Computed values

TiGa3 in Pm-3m, (111) surface, 6.8 Å film by DFT-PBEsol → DOS near E$_{F}$ (about ±0.2 eV) 0.551 states/eV per atom
SnSSe in Pmn21, sheet, 2 layers by PET-OMat-S+D3(BJ) (machine-learned potential) → cleaving energy 0.36 J/m^2
Mg$_{4}$Si$_{3}$GeN$_{8}$ in P1, #1 by SevenNet-l3i5+D3(BJ) (machine-learned potential) → volume 10.9 Å³ per atom
GeSc$_{2}$SeTe$_{2}$S in Imm2, #44 by AM05 (remark: doubtful: it includes the strain energy of another functional's geometry) → mixing energy relative to GeSc$_{2}$SeTe$_{3}$ and GeSc$_{2}$SeS$_{3}$ in the Imm2 structure 37.09 meV per atom
(001) B20 CoSi surface, 8.9 Å film by DFT (LDA) (remark: doubtful: it includes the strain energy of another functional's geometry) → surface energy σ 2.37 J/m^2
(11-20) Zn$_{2}$SSe surface in R3m, #160, 5.8 Å film by DFT-PBEsol → average nearest-neighbor distance ⟨d$_{NN}$⟩ 2.302 Å, z$_{max}$ − z$_{min}$ of the slab's atomic positions 4.321 Å, smallest interatomic separation 2.248 Å
ZrMo$_{3}$Te$_{8}$ in Pm, #6, substitutional Fe on the Mo site (site 2 of 3), 1 in 6 by DFT-r2SCAN → DOS near E$_{F}$ (about ±0.4 eV) 0.568 states/eV per atom, spin polarization near the Fermi level 1.27 %, M$_{tot}$ per cell 1.627 μ_B, maximum site-projected spin moment 2.669 μ_B
(10-11) GaInO$_{3}$ surface in R-3, #148, 8.6 Å film by r2SCAN+D3(BJ) → EA 4.81 eV